Simulation summary

| Crystal | Space group | Case | Theory | Remark | Result |
|---|---|---|---|---|---|
| YGd3O6(14-50) slab | #148 | O (out of GdO) termination above O, Gd (out of GdO) and Gd4Y2O8 | r2SCAN | - | filled surface states above valence top 0.56 eV; empty surface states below conduction bottom 0.56 eV; tensile surface stress averaged over directions 0.8 N/m |
| BeLiP(100) slab | #129 | half a layer of BeLiP termination above BeLiP | r2SCAN | - | filled surface states above valence top 0.51 eV; empty surface states below conduction bottom 0.24 eV; tensile surface stress averaged over directions 0.2 N/m |
| KH2PO4 | Fdd2 | (110) surface, ending in H over HO2 | r2SCAN | - | filled surface states above valence top 0.36 eV; empty surface states below conduction bottom 0.13 eV; tensile surface stress averaged over directions 0.1 N/m |
| MnGeO4(100) slab | #65 | O termination above MnGeO2 | r2SCAN+U | - | filled surface states above valence top 0.21 eV; empty surface states below conduction bottom 0.52 eV; tensile surface stress averaged over directions 0.7 N/m |
| GaGdO3(100) slab | #62 | 2 O termination above Gd | r2SCAN | - | filled surface states above valence top 0.55 eV; empty surface states below conduction bottom 0.83 eV; tensile surface stress averaged over directions 1.2 N/m |
| BaY4Si5O17 | P21/m | (010) surface, ending in half a plane of O over O and Y | r2SCAN | - | filled surface states above valence top 0.85 eV; empty surface states below conduction bottom 0.20 eV; tensile surface stress averaged over directions 0.8 N/m |
| TmPO4 | I41/amd | (100) surface, ending in O over TmPO2 | r2SCAN | 4f levels left out | filled surface states above valence top 0.45 eV; empty surface states below conduction bottom 0.78 eV; tensile surface stress averaged over directions 1.6 N/m |
| V3SrO7(110) slab | #62 | O termination above V | r2SCAN+U | - | filled surface states above valence top 0.23 eV; empty surface states below conduction bottom 0.59 eV; tensile surface stress averaged over directions 0.1 N/m |
| BaNiS2O8(100) slab | #12 | O termination above O and S | r2SCAN+U | - | filled surface states above valence top 0.30 eV; empty surface states below conduction bottom 0.65 eV; tensile surface stress averaged over directions 0.8 N/m |
| FeCrF5 | P-1 | (1-13) surface, ending in F over FeCrF3 | r2SCAN+U | - | filled surface states above valence top 0.63 eV; empty surface states below conduction bottom 0.67 eV; tensile surface stress averaged over directions 0.4 N/m |
| Ca2MnAl2Si3O12(OH) | P21/m | (10-1) surface, ending in half a plane of Al over O | r2SCAN+U | - | filled surface states above valence top 0.34 eV; empty surface states below conduction bottom 0.11 eV; tensile surface stress averaged over directions -0.4 N/m |
| Al2BaSb2O7(01-12) slab | #155 | SbO termination above O | r2SCAN | - | filled surface states above valence top 0.55 eV; empty surface states below conduction bottom 0.11 eV; tensile surface stress averaged over directions 1.7 N/m |
| MnNaF4(010) slab | #14 | F termination above F and NaMn | r2SCAN+U | - | filled surface states above valence top 0.19 eV; empty surface states below conduction bottom 0.29 eV; tensile surface stress averaged over directions 0.7 N/m |
| κ-AlF3(110) slab | - | 2 F (out of 3 F) termination above F (out of 3 F) and Al2F2 | r2SCAN | - | filled surface states above valence top 3.86 eV; empty surface states below conduction bottom 0.39 eV; tensile surface stress averaged over directions 0.9 N/m |
| MgAu2F8 | P21/c | (011) surface, ending in F over F, Au, F and F | r2SCAN | - | filled surface states above valence top 1.32 eV; tensile surface stress averaged over directions 0.1 N/m |
| Al4Mg2Si5O18(111) slab | #66 | half a layer of O termination above O and Mg | r2SCAN | - | filled surface states above valence top 1.34 eV; empty surface states below conduction bottom 0.45 eV; tensile surface stress averaged over directions 1.9 N/m |
| KSb2PO12S2(001) slab | #2 | O termination above S, 2 O, O and K | r2SCAN | - | filled surface states above valence top 0.13 eV; tensile surface stress averaged over directions 0.1 N/m |
| In2SiS3(100) slab | #2 | In termination above S | r2SCAN+rVV10 | - | filled surface states above valence top 0.11 eV; tensile surface stress averaged over directions 0.0 N/m |
| HgK4As2(10-14) slab | #166 | K termination above As | r2SCAN+rVV10 | - | filled surface states above valence top 0.17 eV; tensile surface stress averaged over directions 0.3 N/m |
| cryolite-type AlNa3H6(10-1) slab | - | H termination above H | r2SCAN | - | filled surface states above valence top 0.22 eV; empty surface states below conduction bottom 0.40 eV; tensile surface stress averaged over directions 0.2 N/m |
| MnCa4F10(01-15) slab | #166 | 5 F termination above Ca4Mn | r2SCAN+U | - | filled surface states above valence top 0.13 eV; tensile surface stress averaged over directions 1.8 N/m |
| B1 YN(110) slab | - | YN termination above YN | r2SCAN | - | filled surface states above valence top 0.32 eV; tensile surface stress averaged over directions 0.9 N/m |
| Ba2Mn2As2O | C2/m | (001) surface, ending in Ba over As | r2SCAN | - | filled surface states above valence top 0.22 eV; tensile surface stress averaged over directions 0.8 N/m |
| BaB4O7(001) slab | #62 | 4 O termination above BaB4O3 | r2SCAN | - | filled surface states above valence top 0.60 eV; empty surface states below conduction bottom 1.27 eV; tensile surface stress averaged over directions 2.6 N/m |